{"formula": "Sn2P2Se6", "sg": "P2_1/c", "xc": "r2SCAN+rVV10", "one-dimensional rms displacement of Sn atoms at 298 K [Å]": 0.163, "one-dimensional rms displacement of P atoms at 298 K [Å]": 0.106, "one-dimensional rms displacement of Se atoms at 298 K [Å]": 0.124}
{"formula": "BaZn(SeO3)2", "sg": "P2_1/c", "xc": "r²SCAN", "one-dimensional rms displacement of Ba atoms at 298 K [Å]": 0.113, "one-dimensional rms displacement of Zn atoms at 298 K [Å]": 0.121, "one-dimensional rms displacement of Se atoms at 298 K [Å]": 0.110, "one-dimensional rms displacement of O atoms at 298 K [Å]": 0.141}
{"formula": "YAl2N3", "sg": "Cmc2_1", "xc": "r²SCAN", "one-dimensional rms displacement of Y atoms at 298 K [Å]": 0.071, "one-dimensional rms displacement of Al atoms at 298 K [Å]": 0.061, "one-dimensional rms displacement of N atoms at 298 K [Å]": 0.070}
{"formula": "strontianite (SrCO3)", "sg": "Pnma", "xc": "r²SCAN", "one-dimensional rms displacement of Sr atoms at 298 K [Å]": 0.087, "one-dimensional rms displacement of C atoms at 298 K [Å]": 0.086, "one-dimensional rms displacement of O atoms at 298 K [Å]": 0.106}